Simulation summary

B2 ScAl (space group Pm-3m), Ni substituting for Sc, 1 in 16 / DFT (PBEsol) / substitutional energy 0.47 eV
rhombohedral SnSb₂Te₄ (space group R-3m, no. 166), isolated sheet, 1 layer thick / DFT-LDA / EA 4.36 eV
rhombohedral NiCuAl₅ (space group R3m, no. 160) / DFT (PBEsol) / lattice parameter along the a axis 2.774 Å / unit-cell parameter c 44.77 Å
(110) thortveitite-type Cd₂V₂O₇ surface, d_slab = 16.6 Å / DFT (PBE) / ⟨dNN⟩ 1.814 Å / film thickness measured between the outermost atomic centers 15.58 Å / minimum interatomic distance 1.699 Å
tetragonal Nb₈Ni₂SnSi (space group P422, no. 89) / SevenNet-0 (machine-learned potential) / transverse elastic wave velocity in the polycrystal 2.084 km s⁻¹ / elastic-constant Debye temperature TD 273.5 K
trigonal K₂TiF₆ (space group P-3m1, no. 164) / RPBE / calculated largest energy gap near the Fermi level 4.888 eV / calculated HOMO-LUMO gap 4.888 eV
trigonal WSSe (space group P-3m1, no. 164), isolated sheet, 1 layer thick / optB88-vdW (remark: doubtful) / EA 4.23 eV
Bi2Sb2SeSTe4, Sn substituting for Sb (site 2 of 2) in a sheet, 1 in 4 / DFT (PBEsol) (remark: doubtful: it includes the strain energy of another functional's geometry) / substitutional energy -0.02 eV
(001) orthorhombic Co₃B surface (space group Pnma, no. 62), d_slab = 6.5 Å / DFT (PBEsol) / ⟨dNN⟩ 1.956 Å / film thickness measured between the outermost atomic centers 5.408 Å / minimum interatomic distance 1.911 Å
rhombohedral Sb₂Se₂Te (space group R3m, no. 160), isolated sheet, 3 layers thick / hybrid DFT (HSE06) (remark: doubtful) / EA 5.40 eV
SnGeCSi5 (space group P1), neutral Si vacancy (site 4 of 5), 32-atom cell / DFT (PBEsol) / electronic density of states near the Fermi level (within about 0.4 eV) 0.194 states/eV per atom
portlandite (CaH₂O₂), isolated sheet, 1 layer thick / PBEsol+D3(BJ) / valence band maximum below the vacuum level 4.86 eV
cubic FeRu₃ (space group Pm-3m, no. 221) / revPBE (remark: doubtful) / net magnetization 0.26 Bohr magnetons per atom
(11-20) 9R-ZnS surface, d_slab = 3.7 Å / SevenNet-l3i5 (machine-learned potential) / surface energy per unit area 0.32 J m⁻²
tetragonal Nb₂VCN₂ (space group I4/mmm, no. 139), neutral niobium on the vanadium site, cell size N_atoms = 30 / LDA (VWN) / electronic density of states near the Fermi level (within about 0.4 eV) 0.520 states/eV per atom
trigonal Mo₂SSeTe₂ (space group P3m1, no. 156), neutral vacant tellurium site (site 2 of 2), 24-atom supercell, referenced to the pure elements / DFT-LDA (remark: doubtful: it includes the strain energy of another functional's geometry) / formation enthalpy 2.42 eV
monoclinic Fe₂TeSO₈F₂ (space group C2, no. 5) / DFT (PBE) (remark: not the ground state; doubtful) / hole conductivity effective mass (directional harmonic mean) 1.260 m₀
trigonal MgZnO₂ (space group P3m1, no. 156), +0.8% biaxial strain in the (0001) plane / DFT (PBEsol) / calculated largest energy gap near the Fermi level 1.621 eV / calculated HOMO-LUMO gap 1.621 eV [experimental value: Mg0.5Zn0.5O (alloy): band gap 4.5 eV (film, metastable solid solution)]
(11-20) rhombohedral MgCu₃ surface (space group R-3m, no. 166), d_slab = 6.8 Å / DFT (PBEsol) / ⟨dNN⟩ 2.477 Å / film thickness measured between the outermost atomic centers 6.429 Å / minimum interatomic distance 2.386 Å
monoclinic Sn₃PtSe₇S (space group Cm, no. 8) / WC (remark: doubtful: it includes the strain energy of another functional's geometry) / formation enthalpy -0.38 eV/atom
(100) tetragonal BPS₄ surface (space group I-4, no. 82), d_slab = 10.6 Å / DFT (r2SCAN) / valence band maximum below the vacuum level 5.76 eV
orthorhombic Hf₂TaC₃ (space group Immm, no. 71) / PET-OMat-S (machine-learned potential) / transverse elastic wave velocity in the polycrystal 3.750 km s⁻¹ / elastic-constant Debye temperature TD 538.4 K
(11-20) trigonal Mg₂Sb₃ surface (space group P-3m1, no. 164), d_slab = 4.8 Å / DFT (r2SCAN) / electronic density of states near the Fermi level (within about 0.2 eV) 0.594 states/eV per atom
WN, (10-10) film, about 8 Å thick, with In for the outermost W / DFT (PBE) / ⟨dNN⟩ 2.012 Å / out-of-plane distance between the outermost atoms 7.698 Å / distance from a substituent to the closest unsubstituted atom of the slab 2.365 Å
(010) orthorhombic Lu₂YN₃ surface (space group Immm, no. 71), d_slab = 4.8 Å / DFT (PBEsol) / EA 2.31 eV
orthorhombic Sr₄MgZnN₄ (space group Cmmm, no. 65) / DFT (r2SCAN) / electron effective mass m* 0.27 m₀
(0001) 1T-Li₂MnO₂ surface, d_slab = 15.7 Å / DFT (PBEsol) / valence band maximum below the vacuum level 1.67 eV
MnP-type NiSi (space group Pnma), (001) surface, 5.6 Å film / DFT (PBE) / workfunction 4.34 eV [experimental value: NiSi (Pnma): work function 4.82 eV]
cubic Ni₂₀B₆Sn₃ (space group Fm-3m, no. 225), iron incorporated on the nickel sublattice (3-fold site), 1/20 substitution / DFT (PBEsol) (remark: doubtful) / M_tot per cell 0.004 μ_B
hexagonal delafossite ScCuO₂, neutral copper on the scandium site, cell size N_atoms = 32 / DFT (PBE) / mean radial shift ⟨Δr⟩ of the defect's first neighbours (negative if inward) 0.000 Å / maximum change in position of a host atom 0.035 Å
(110) tetragonal Al₂CoCu surface (space group P4/mmm, no. 123), d_slab = 8.0 Å / DFT (PBEsol) / workfunction 4.79 eV
Zn4SSe2Te (space group P3m1), (11-20) surface, 6.1 Å film / r²SCAN+rVV10 / calculated minimum vertical band gap 2.522 eV